rutile SnO2 in P42/mnm, N on O's site, charge +2, spin 1/2, about C1 symmetry, nucleus: Sn with 6 O at 2.01 to 2.20 Å, 2.93 Å from the atom with the most spin; r²SCAN on HSE06 geometries (remark: this charge is never the stable one; the isotropic part lacks core polarization); isotropic ¹¹⁹Sn hyperfine coupling constant A_iso -239 MHz; axial hyperfine parameter b(¹¹⁹Sn) in A∥ = a + 2b -17.9 MHz